Sc2NiPtGa4 (space group Amm2, No. 38) | r2SCAN | shear modulus 62.8 GPa | Young's modulus 161 GPa | Poisson ratio 0.28 | density 8.01 g/cm³ | hydrostatic bulk modulus 124 GPa | universal anisotropy index 0.77
LiFe2Br8 (space group P-1, No. 2) | HSE06 | calculated least direct gap 1.32 eV
Gd4NCl5 (space group C2/m, No. 12), 155Gd Mössbauer spectrum | r2SCAN | mean isomer shift against a source in SmPd3 0.68 mm/s
V2RhIrGe2 (space group Pm) | r2SCAN | calculated least direct gap with spin-orbit coupling 0.53 eV